Simulation summary

Within r2SCAN meta-GGA, KBaZn2Ge2 (No. 164) is found to have a total magnetic moment per atom of 0.00 Bohr magnetons per atom. Within r2SCAN meta-GGA, KLi2AlF6 (P63mc) is found to have a density of 2.59 g/cc, an energy above the lowest-energy combination of other phases of 48 meV atom⁻¹ and an atomisation energy per atom of 4.72 eV/atom. TaNi4P2 (No. 136) was studied in DFT (PBE), where its total magnetic moment per atom equals 0.00 Bohr magnetons per atom. NaInPo2 (No. 122) was studied in r2SCAN+rVV10, where its atomic volume equals 40.0 Å³ per atom. Within HSE06 hybrid DFT, strontianite (SrCO3) (Pnma) is found to have a calculated E_gap of 6.48 eV. When FeTiO3 (ilmenite, R-3) is measured, the ordered moment is 4 μB (for Fe). iron titanium trioxide (No. 2) was studied in r2SCAN+U, where its maximum atomic magnetic moment μ_max equals 3.42 μ_B, its magnetisation μ_0M equals 0.00 T and its min(E_non-FM) − E_FM equals -3 meV per magnetic atom. Within r2SCAN meta-GGA, Fe3Ir2 (No. 139) is found to have a density of 13.85 g/cc, an atomisation energy per atom of 5.80 eV/atom and an electronic density of states at the Fermi level N(E_F) of 0.662 per eV per atom. Within r2SCAN+rVV10, BaCaSbF (No. 14) (without spin polarization) is found to have an enthalpy of formation of -2.42 eV/atom. Within r2SCAN+rVV10, Cs2LiSbF6 (No. 129) is found to have a rigidity modulus of 12 GPa and a modulus of elasticity in tension of 32 GPa. Within DFT (PBE), CsBaI3 (No. 148) is found to have an enthalpy of formation of -1.73 eV/atom. Within HSE06 hybrid DFT, NaVWO6 (No. 2) is found to have a calculated minimum direct band gap of 4.47 eV. Within r2SCAN meta-GGA, LiAuS2 (No. 131) is found to have a density of 5.50 g/cc, an energy above the lowest-energy combination of other phases of 46 meV atom⁻¹ and an atomisation energy per atom of 3.31 eV/atom.